First-principles data

At the PBEsol level, Sr2ZnWO6 (I4/m) shows an energy of formation of -2.54 eV per atom.

At the HSE06 level, BaMgSe2 (Cmcm) shows an energy of formation of -1.83 eV per atom.

At the HSE06 level, TiPtNiZn intermetallic (I-4m2) shows an energy of formation of -0.72 eV per atom.

At the MACE-MPA-0 (machine-learned potential) level, Ag2Au3Sn intermetallic (P1) shows an energy of formation of -0.06 eV per atom.

According to vdW-DF2, Al2GaNP2 (Imm2) has an energy of formation of -0.73 eV per atom.

According to PBEsol, PtPd2Si2 (P4/mbm) has an energy of formation of -0.58 eV per atom.

According to SOGGA, AuCoP (gold cobalt phosphide) (P4/nmm) has an energy of formation of -0.23 eV per atom.

At the HSE06 level, Ru3Ge2 (ruthenium germanide) (P-3m1) shows an energy of formation of -0.02 eV per atom.

At the r2SCAN level, Ca2PdGe (calcium palladium germanide) (Amm2) shows an energy of formation of -0.71 eV per atom.

At the PBEsol level, Mg2Ba2Te3Se (Pm) shows an energy of formation of -1.31 eV per atom.

At the PET-OMat-S (machine-learned potential) level, IrPtNi2Ge2 (iridium platinum nickel germanide) (P4mm) shows an energy of formation of -0.28 eV per atom.

At the vdW-DF3-opt2 level, Cu2Ga2Se3S (C2) (remark: doubtful: it includes the strain energy of another functional's geometry) shows an energy of formation of -0.49 eV per atom.

At the PET-OMat-S (machine-learned potential) level, Cs2KRhCl6 (cesium potassium rhodium chloride) (Fm-3m) shows an energy of formation of -1.65 eV per atom.

According to PBEsol, Mg2NiO3 (magnesium nickel oxide) (Immm) has an energy of formation of -2.06 eV per atom.

According to r2SCAN, Cd2N2SeS5 (P1) (remark: doubtful: it includes the strain energy of another functional's geometry) has an energy of formation of 0.15 eV per atom.

At the MS-PBEl level, CaMgLa2 intermetallic (Fm-3m) shows an energy of formation of 0.03 eV per atom.

At the HSE06 level, Ta4ON (I-4m2) (remark: doubtful: it includes the strain energy of another functional's geometry) shows an energy of formation of -1.07 eV per atom.

At the MS1 level, Hg3Cd3Se2TeS3 (Cm) (remark: doubtful: it includes the strain energy of another functional's geometry) shows an energy of formation of -0.35 eV per atom.

According to PET-OMAD-S+D3(BJ) (machine-learned potential), Bi3SbS4Te2 (Cm) has an energy of formation of -0.39 eV per atom.

According to OFR2, TiRuNiAl intermetallic (P4mm) has an energy of formation of -0.68 eV per atom.

At the PBEsol level, Co3NiGeSi3 (R3) shows an energy of formation of -0.57 eV per atom.

According to r2SCAN+D3(BJ)-ATM, WTeCl4 (P-1) has an energy of formation of -0.87 eV per atom.

At the r2SCAN level, Ta4Ti2C3 (tantalum titanium carbide) (P3m1) shows an energy of formation of -0.73 eV per atom.

According to r2SCAN-L, L10 IrTa has an energy of formation of -0.60 eV per atom.